Calculated properties

PtS4F [P-1] / rVV10 / lattice constant a 5.504 Å / b-axis lattice constant 5.634 Å / cell length c 9.214 Å